BaCaMn2O5 (P4/mmm) was studied in r2SCAN+U, where its distance to the convex hull equals 8 meV atom⁻¹ and its density equals 5.44 g/cc. MgHf2Cu2 (P4/mbm) was studied in DFT (r2SCAN), where its imaginary dielectric function ε_2 (interband only) at 0.5 eV equals 45, its imaginary dielectric function ε_2 (interband only) at 0.75 eV equals 52, its imaginary dielectric function ε_2 (interband only) at 1 eV equals 50, its imaginary dielectric function ε_2 (interband only) at 1.25 eV equals 34, its imaginary dielectric function ε_2 (interband only) at 1.5 eV equals 25 and its imaginary dielectric function ε_2 (interband only) at 2 eV equals 20. SrAgSb2 (P4/nmm) was studied in r2SCAN+rVV10, where its dip position in the reflection spectrum equals 480 nm and its reflectance at the dip equals 18 %. Within hybrid DFT (HSE06), C5H9Cl4FeN2 (P21) is found to have a theoretical band gap of 3.4 eV. Within r2SCAN+rVV10, Cs2BeSnSe4 (Fddd) is found to have a volume per atom of 33 Å³ per atom. Within DFT (r2SCAN), MgAg2Au6 (C2/m) is found to have an imaginary dielectric function ε_2 (interband only) at 3 eV of 5.4 and an imaginary dielectric function ε_2 (interband only) at 5 eV of 4.2. Within r2SCAN+U+rVV10, Rb3CuMn2Br9 (P-3m1) is found to have an E_form of -1.4 eV/atom. Within DFT (r2SCAN), Sr3Al2N4 (C2/c) is found to have an average Bader charge of Sr of 1.44 e, an average Bader charge of Al of 2.42 e and an average Bader charge of N of -2.29 e.